Simulation summary

Q: What does r2SCAN give for HfNbO₈TiV (#6) (remark: doubtful: it includes the strain energy of another functional's geometry)?
A: The energy of mixing from HfTi2VO8 and HfNb2VO8 in the P2/m structure is -10.69 meV/atom.